First-principles data

At the r2SCAN level, monoclinic ordered Ga0.5Al0.5Cl2 (P2_1/c, No. 14) shows a volume of 27.4 Å³/atom.

According to PBEsol, Cu incorporated on the Cr sublattice in cubic WCrMn4 (F-43m, No. 216) (1 in 4) has a lattice constant a of 6.509 Å, a mean distance from the doped site to its 16 nearest neighbours of 2.723 Å and a change in volume per atom of 0.163 %.

At the HSE06+D3(BJ) level, neutral interstitial Sb in rhombohedral Sb3Se2 (R-3m, No. 166) (35-atom cell, Sb-rich) (remark: doubtful: it includes the strain energy of another functional's geometry) shows a formation energy of -0.12 eV.

According to MS-PBEl, tetragonal V2S (P4/nmm, No. 129) has a density of states within about 0.4 eV of the Fermi level of 0.676 states/eV per atom.

At the HSE06 level, the (111) surface plane of cubic Se (Pm-3m, No. 221) (16.1 Å film) shows a calculated band gap of 0.00 eV. Experiment gives bulk Se (hexagonal, P3121) a band gap of 1.74 eV (300 K).

According to r2SCAN, a (100)-oriented slab of Sc3SiN (about 9 Å thick (on the ordered crystal's own axes), with Lu for the outermost Sc) has a density of states within about 0.2 eV of the Fermi level of 0.790 states/eV per atom.

According to PET-MAD-S 1.6+D3(BJ) (machine-learned potential), monoclinic InGa2Te2Se (Cm, No. 8) has a lowest optical phonon at the zone centre (negative if imaginary) of 37.56 cm⁻¹.

According to r2SCAN, the (100) surface plane of tetragonal SrLaSi4 (I-4m2, No. 119) (8.7 Å film) has a mean distance to the nearest neighbour of 2.574 Å, a distance between the film's outermost nuclei of 6.721 Å and a shortest distance between two atoms of 2.298 Å.

According to HISS+SOC, monoclinic BiIn2GaS6 (P2_1/m, No. 11) has a calculated band gap of 2.58 eV.

According to r²SCAN-L, hexagonal Ru3Ir (P-6m2, No. 187) has a density of states within about 0.4 eV of the Fermi level of 0.869 states/eV per atom.

At the r2SCAN level, the (10-10) surface of KRhSe2 (P-3m1) (13.2 Å film) shows an ionization potential of 3.97 eV.

At the PBEsol level, the (10-11) surface plane of hexagonal Gd2O2S (11.8 Å film) shows a surface energy of 1.65 J/m2.

According to HSE12s+SOC, a (100)-oriented slab of La2Ru2Ga2C (about 13 Å thick (on the ordered crystal's own axes), with Si for the outermost Ga) has a density of states within about 0.2 eV of the Fermi level of 0.570 states/eV per atom.

At the PBEsol level, the (110) surface plane of orthorhombic BiAsSe (Pnma, No. 62) (3.5 Å film) shows a calculated smallest direct gap of 0.626 eV.

At the HSE06 level, the (100) surface plane of orthorhombic Hf2IrSi2 (Immm, No. 71) (3.8 Å film) shows a calculated band gap of 0.00 eV.

According to PBEsol, neutral Ir on the Zn site in rhombohedral Sr2IrZn (R3m, No. 160) (28-atom cell) has a density of states within about 0.4 eV of the Fermi level of 0.629 states/eV per atom.

According to optPBE-vdW, trigonal Pd2Ge (P31m, No. 157) has a density of states within about 0.4 eV of the Fermi level of 0.240 states/eV per atom.

At the LDA level, a neutral Cu vacancy in AuCu3 (P63/mmc) (24-atom cell, Au-rich) (remark: doubtful: it includes the strain energy of another functional's geometry) shows a formation energy of 1.50 eV.

At the r2SCAN level, Fe substituting for Co (site 2 of 3) in Ti2Co3Sn2 (R3m) (1 in 12) (remark: doubtful) shows a density of states within about 0.4 eV of the Fermi level of 0.407 states/eV per atom, a spin polarisation near the Fermi level of 45.47 %, a net spin moment of the cell of 3.011 μB and a largest spin moment on one atom of 1.824 μB.

At the PBEsol level, the (110) surface plane of tetragonal Y5Pd4Ga (P4/mmm, No. 123) (7.4 Å film) shows a surface energy of 1.20 J/m2.

At the HSE06 level, neutral Sc on the Y site (site 1 of 3) in tetragonal Y3Sc2InN6 (P4mm, No. 99) (48-atom cell, from the pure elements) (remark: doubtful: it includes the strain energy of another functional's geometry) shows a formation energy of -0.34 eV.

At the r2SCAN level, the (100) surface plane of monoclinic In4AlP2Sb3 (C2, No. 5) (9.7 Å film) shows a mean distance to the nearest neighbour of 2.586 Å, a distance between the film's outermost nuclei of 9.972 Å and a shortest distance between two atoms of 2.383 Å.

At the r2SCAN level, tetragonal Cs2La2Bi2Se (I4/mmm, No. 139) shows a volume of 46.3 Å³/atom.

According to PBEsol, a (110)-oriented slab of ScPtGaAl (about 12 Å thick (on the ordered crystal's own axes), with Lu for the outermost Sc) has a work function of 3.24 eV.

At the r2SCAN level, Cu incorporated on the Pd sublattice (next to 8 Ag and 4 Pd) in monoclinic Pd4Ag5 (C2/m, No. 12) (1 in 16) shows a lattice constant a of 8.874 Å, a lattice constant b of 4.026 Å, a lattice constant c of 8.470 Å, a mean distance from the doped site to its 12 nearest neighbours of 2.799 Å and a change in volume per atom of -0.523 %.

According to MACE-MPA-0 (machine-learned potential), the (10-10) surface of TiNbGe (P-62m) (17.8 Å film) has a surface energy of 2.13 J/m2.

At the HSE06 level, the (11-20) surface plane of trigonal GaAl2N2P (P3m1, No. 156) (8.3 Å film) shows a calculated smallest direct gap of 1.357 eV.

According to PBEsol, hexagonal Ca3PdIn3Ge2 (P-62m, No. 189) has a bulk modulus of 62 GPa.

According to SG4, the (11-20) surface of InGa4P2Sb3 (R3m) (8.4 Å film) has an ionization potential of 4.68 eV.

At the LDA level, Ta incorporated on the Ti sublattice in tetragonal Ti2NbZn3 (P4/mmm, No. 123) (1 in 8) (remark: doubtful: it includes the strain energy of another functional's geometry) shows a substitution energy of 0.41 eV.

According to PBEsol, Hf2PdAg3 (P4mm) has a density of states within about 0.4 eV of the Fermi level of 0.412 states/eV per atom.

According to PET-OMat-S (machine-learned potential), orthorhombic Tl2Pd3Se4 (Fmmm, No. 69) has a formation energy of -0.39 eV/atom.